| crystal | symmetry | case | functional | remark | result |
|---|---|---|---|---|---|
| rhombohedral SbAlO3 | R3m, rhombohedral | - | HSE | - | calculated smallest direct gap 4.311 eV; hole mass (harmonic mean over directions) 1.254 m_e; median energy of the optical transitions 8.733 eV |
| delafossite YCuO2 | R-3m, rhombohedral | +1% (0001) biaxial strain | GGA-PBEsol | - | volume 15.2 Å³/atom |
| AgCu | R-3m | - | MACE-MPA-0 (machine-learned potential) | without LO-TO splitting | highest zone-center phonon 191 cm-1 |
| orthorhombic Sr3ZrTi2O9 | Cmmm, orthorhombic | at a pressure of 6 GPa | GGA-PBEsol | - | electron effective mass 0.58 m_e |
| tetragonal TaCo | P4/nmm, tetragonal | - | GGA-PBEsol | - | formation energy -0.11 eV/atom |
| rhombohedral MoBiF6 | R-3, rhombohedral | - | GGA-PBEsol | - | formation energy -2.26 eV/atom |
| rhombohedral Mn6Si3Ge | R3m, rhombohedral | - | PBEsol+DMFT | - | calculated band gap 0.00 eV |
| monoclinic Ga4Se3S | Cm, monoclinic | 50% unlike-species pairs, Cm ordering | r2SCAN+D3(BJ) | - | formation energy -0.72 eV/atom |
| trigonal Fe3Co3Ni4 | P3m1, trigonal | - | GGA-PBEsol | - | formation energy 0.03 eV/atom |
| monoclinic Fe2CoMn3 | P2/m, monoclinic | - | DFT-LDA | not the ground state; doubtful | volume 9.8 Å³/atom |
| monoclinic LiLa2RuO6 | C2/m, monoclinic | -1.2% (001) biaxial strain | GGA-PBEsol | - | magnetic moment 0.30 μB/atom |
| Ba2NiCu3Si2 | P3m1 | - | r²SCAN | - | lattice constant a 4.131 Å; lattice constant c 11.28 Å; density 5.778 g/cm³; mean distance to the nearest neighbour 2.576 Å |